DFT results

Q: What does MACE-MPA-0+D3(BJ) (machine-learned potential) give for ZnCSe3 (space group R-3c)?
A: The volume per atom is 20.4 Å3/atom.

Task: estimate the DFT (LDA) result for ZrNb3C4 (space group Pm-3m, no. 221) (remark: doubtful).
Answer: formation energy referenced to the Fm-3m phases of ZrC and NbC -4.386 meV/atom